Co2AgGe4 (R-3m)
functional: DFT-LDA
density of states within about 0.2 eV of the Fermi level: 0.440 states/eV per atom

K4BeAsP (R3m)
functional: HSE06 hybrid DFT
mean electron effective mass: 0.29 m_e

Au2SnS2Se (Cmc2_1)
functional: DFT (PBEsol)
bulk modulus: 15 GPa

Ga4Y3N7 (R3m)
functional: DFT (PBEsol)
volume: 14.0 Å³/atom